Simulation summary

At the DFT (r2SCAN) level, tetragonal Ca2MgZn3In4 (space group P-4m2) shows a calculated electronic band gap of 0.00 eV. According to hybrid DFT (HSE06), monoclinic Y4IrInGe4 (space group C2/m) has a calculated electronic band gap of 0.00 eV.